DFT results

Q: What does r2SCAN+U give for Mn3TiO6 in P31m?
A: The ΔEf is -2.34 eV/atom.

Q: What does r2SCAN give for V3Fe5Zn2 in P4mm?
A: The cell volume per atom is 12.9 Å^3/atom.

Task: estimate the r2SCAN+rVV10 result for GeBPO5 in C2/c.
Answer: ΔEf -2.19 eV/atom

Task: estimate the LDA result for ThPH in P63/mmc.
Answer: bulk modulus K 125 GPa

Q: What does r2SCAN give for Ta2O5 in I41/amd?
A: The ΔEf is -3.09 eV/atom.
In the lab, Ta2O5 (β) shows a formation enthalpy of -489 kcal/mol (powder, 298.15 K, combustion bomb calorimetry).

Task: estimate the HSE06 result for Be13Si3B6C2 in P-4m2.
Answer: computed minimum direct band gap 0.86 eV

Q: What does r2SCAN give for CuMoO3 in P-6m2?
A: The ΔEf is -1.43 eV/atom.

Task: estimate the r2SCAN result for Ta2Re2OsIn in P-3m1.
Answer: magnetization M 0.00 μ_B/atom

Task: estimate the r2SCAN+rVV10 result for Tl8PbSnTe6 in I4/m.
Answer: cell volume per atom 32.0 Å^3/atom

Task: estimate the r2SCAN result for Nb3NiSi2 in Cmcm.
Answer: cell volume per atom 15.1 Å^3/atom

Task: estimate the r2SCAN result for SrV3NSe4 in Pmma.
Answer: computed electronic band gap 0.21 eV

Task: estimate the r2SCAN+U result for YW2O6 in C2/m.
Answer: cell volume per atom 13.4 Å^3/atom

Q: What does rev-vdW-DF2 give for (CH3Cl)2(Cl2) in P-1?
A: The D_calc is 1.59 g/cc and the formation energy with respect to competing phases is 167 meV/atom.

Task: estimate the r2SCAN result for BaNb2Co2As4 in Imma (remark: the magnetic order is undecided).
Answer: largest local moment 1.17 μ_B, magnetic polarization J 0.14 T, magnitude of the spin polarisation of the Fermi-level density of states 7 % and min(E_non-FM) − EFM 0.0 meV per magnetic atom

Q: What does PBEsol give for LaTh2Mn3C6 in Amm2?
A: The ΔEf is -0.22 eV/atom.

Task: estimate the r2SCAN+rVV10 result for BiRh3S6 in P-1.
Answer: cell volume per atom 18.3 Å^3/atom

Q: What does PBEsol give for ZrNbFe4 in F-43m?
A: The ΔEf is -0.20 eV/atom.

Task: estimate the r2SCAN+rVV10 result for NbAs3O3 in P-1 (non-spin-polarized).
Answer: ΔEf -1.52 eV/atom

Task: estimate the r2SCAN result for ZrO2 in Pbcn.
Answer: D_calc 5.48 g/cc and cohesive energy 7.49 eV/atom
As measured, ZrO2 (monoclinic, P21/c) has a density of 5.7 g/cm³. As measured, ZrO2 (phase not stated) has a cohesive energy of 7.573 eV per atom (heats of formation).

Task: estimate the r2SCAN result for Ti5NiN in C2/m.
Answer: ΔEf -0.74 eV/atom

Task: estimate the r2SCAN result for YVGe in I4/mmm.
Answer: ΔEf -0.70 eV/atom

Task: estimate the r2SCAN result for CoPd5Si2 (110) in Pmc21.
Answer: surface energy γ 1.52 J m⁻²

Task: estimate the r2SCAN result for Ga2RuO6 in Pbcn.
Answer: computed electronic band gap 0.35 eV

Q: What does r2SCAN give for TiMnH (101) in Pmma?
A: The surface energy γ is 1.73 J m⁻².

Q: What does r2SCAN+rVV10 give for B5AsN4 in P21?
A: The D_calc is 3.17 g/cc, the formation energy with respect to competing phases is 64 meV/atom and the cohesive energy is 6.46 eV/atom.

Q: What does r2SCAN give for Cs6Ba2CaI12 (02-21) in R-3?
A: The surface energy γ is 0.13 J m⁻².

Task: estimate the r2SCAN+U result for La3MoO6 (21-31) in R-3.
Answer: E_vac − E_VBM 3.63 eV

Q: What does r2SCAN+rVV10 give for TiP3N6 in C2?
A: The magnetization M is 0.10 μ_B/atom.

Q: What does HSE06 give for Rb3RhO2 in P41212?
A: The computed minimum direct band gap is 3.05 eV.

Q: What does r2SCAN give for Hf4Zr3N in Pm?
A: The magnetization M is 0.00 μ_B/atom.

Q: What does r2SCAN give for Sr2YBiSe5 in C2/m (non-spin-polarized)?
A: The ΔEf is -1.76 eV/atom.

Q: What does r2SCAN+rVV10 give for orthorhombic B6S?
A: The bulk modulus K is 157 GPa.